Within HSE06 hybrid DFT, Mg2HgCdSe4 (I-42m) is found to have a calculated least direct gap of 1.98 eV.
Within vdW-DF-cx, Sb4SiO4(PO4)2(SO4) (Cm) (without spin polarization) is found to have a volume of 13.7 Å³ per atom.
Eu3InO (Pm-3m) was studied in r2SCAN meta-GGA, where its bulk modulus equals 50 GPa.
Mn3Co4Ga (I4/mmm) was studied in r2SCAN meta-GGA, where its mean energy of a set of vacancies equals 1.59 eV.
Within r2SCAN meta-GGA, the (001) surface of Sr2Pd2Pt2P3 (I-4m2) is found to have a surface energy of 1.17 J/m².
Within r2SCAN meta-GGA, MgHgS2 (P-4m2) is found to have a bulk modulus of 59 GPa.
The (100) surface of normal spinel magnesium aluminium oxide was studied in r2SCAN meta-GGA (remark: may be polar), where its surface energy equals 2.47 J/m². Experiment gives MgAl2O4 (spinel, Fd-3m) a mean surface energy of 1.8 J/m² (surface enthalpy, derived indirectly, oxide melt solution calorimetry).
In3AsS3 (Cm) was studied in HSE06 hybrid DFT, where its calculated least direct gap equals 1.76 eV and its calculated band gap with spin-orbit coupling equals 1.71 eV.
HfSiAs (P4/nmm) was studied in r2SCAN meta-GGA, where its volume equals 17.7 Å³ per atom.
Within r2SCAN+rVV10, the (0001) surface of Bi4InSe7 (P-3m1) is found to have a surface energy of 0.15 J/m².
Within r2SCAN+rVV10, Li2ZnGe3 (P3m1) is found to have a shear modulus of 33 GPa and a Young's modulus of 84 GPa.
Within BEEF-vdW, on RPBE's structures, the (100) surface of Cr3Si-type Nb3Os is found to have an adsorption energy of H by BEEF-vdW of -0.73 eV.
Ta3Al (Pm-3n) was studied in r2SCAN meta-GGA, where its magnetic moment equals 0.00 μB per atom.
Within r2SCAN+rVV10, interstitial Si in PbTe3 (P4/mmm) is found to have a binding energy of one added Si atom of -0.38 eV, a volume that one added Si atom takes up of 98.9 Å³ and a change of the cell's net moment with one Si atom added of 0.00 μB.
TaPd7 (I4/mmm) was studied in r2SCAN meta-GGA, where its bulk modulus equals 198 GPa.
kesterite Ag2ZnGeS4 was studied in r2SCAN meta-GGA, where its electronic permittivity by r2SCAN equals 6.51.
Within r2SCAN meta-GGA, Cu7PdSb8F48 (C2/m) is found to have a density of 3.97 g/cm³, an energy above competing phases of 61 meV/atom, a cohesive energy of 3.63 eV/atom and a states at Fermi level of 0.35 per eV per atom.
Within G0W0@r2SCAN (with r2SCAN's spin-orbit coupling added), lead-tin yellow type I (Pb2SnO4) (P4_2/mbc) is found to have a calculated least direct gap by G0W0 with spin-orbit coupling of 3.74 eV and a calculated excess of the least direct gap over the band gap by G0W0 with spin-orbit coupling of 0.07 eV.
Within r2SCAN meta-GGA, Hf7Nb (P-6m2) (without spin polarization) is found to have a formation energy of 0.07 eV per atom.
Ni3TeSe (R3) was studied in r2SCAN+rVV10, where its magnetic moment equals 0.00 μB per atom.
The (10-14) surface of UTaC2 (R-3m) was studied in r2SCAN meta-GGA (remark: on (10−14), O next to U, H to C), where its energy of H2O's fragments side by side in r2SCAN equals -1.86 eV.
Within r2SCAN meta-GGA, Y3Ni2Zn9 (Immm) is found to have a bulk modulus of 92 GPa.
A neutral N vacancy in B1 scandium(III) nitride was studied in r2SCAN meta-GGA, where its change of the net moment by a vacancy equals 0.00 μB.
The (10-14) surface of NaHoTe2 (R-3m) was studied in r2SCAN+rVV10 (remark: 4f levels left out), where its ionization energy equals 5.07 eV.
Within r2SCAN meta-GGA, Mg2SnGeN4 (Pmn2_1) is found to have a density of 4.82 g/cm³, an energy above competing phases of 18 meV/atom and a cohesive energy of 4.30 eV/atom.
A dilute Cu solute in CoIr3 (I4/mmm) was studied in r2SCAN meta-GGA, where its heat of solution of Cu equals 0.22 eV, its heat of solution of Cu at saturation equals 0.22 eV, its change of volume by one atom of Cu equals 0.0 Å³ and its excess of the heat at saturation over that from the element equals 0.00 eV.
A neutral Ag vacancy in Ag2InGaS4 (I-4) (Ag-rich) was studied in r2SCAN+rVV10, where its formation energy equals 1.01 eV.
The (001) surface of MnCrSeO6 (P21212) was studied in r2SCAN+U+rVV10, where its surface energy equals 0.21 J/m².
The (001) surface of Lu12Y11NbO26(O2)11 (P1) was studied in r2SCAN meta-GGA, where its surface energy equals 1.08 J/m².
Bi3GaS6 (Cmc21) was studied in HSE06 with spin-orbit coupling, where its calculated band gap equals 1.52 eV.
Within r2SCAN meta-GGA, Zr3Sn2S8 (C2/m) is found to have a magnetic moment of 0.00 μB per atom.
Within the study of a defect (r2SCAN, against HSE06's band edges), an interstitial Na atom in Ba3La4O9 (R3) is found to have a defect's formation energy in mid-gap, under the growth that favours it of -0.20 eV and an interstitial's formation energy in mid-gap, from its element of -0.20 eV.